* Zr4Si4Te2SeS (I4mm): r2SCAN meta-GGA volume 20.5 Å³ per atom
* La<sub>2</sub>GeBr<sub>2</sub> (P-3m1), As replacing Ge, 1 in 7: r2SCAN+rVV10 calculated widest gap near the Fermi level 0.584 eV, calculated gap between filled and empty levels 0.000 eV
* CuCo<sub>2</sub>As<sub>2</sub>O<sub>8</sub> (P-1), (001) slab, 12.4 Å film: r2SCAN meta-GGA net magnetic moment 0.54 μB per atom
* Hg2SeTe (P-4m2), (100) surface, 20.2 Å film: r2SCAN meta-GGA surface energy 0.16 J/m²
* Sr2Au3Al4Sb (P-4m2), In substituting for Au (4-fold site), 1 in 12: DFT (PBEsol) substitution energy 0.63 eV
* PtPd<sub>2</sub>Al (I4/mcm): EAM (force field) (remark: doubtful) elastic constant C44 73.22 GPa, Poisson's ratio (Hill average) 0.376, longitudinal speed of sound in a polycrystal 4.754 km/s, transverse speed of sound in a polycrystal 2.118 km/s, elastic Debye temperature 289.1 K
* B2 TiCo (Pm-3m), Pd substituting for Ti, 1 in 16: DFT (PBEsol) density of states within about 0.4 eV of the Fermi level 1.009 states/eV per atom, spin polarisation near the Fermi level 9.03 %, net spin moment of the cell 5.649 μB, largest spin moment on one atom 0.611 μB
* SrAg<sub>2</sub>Te<sub>2</sub> (P-3m1): DFT (PBEsol) formation energy -0.71 eV per atom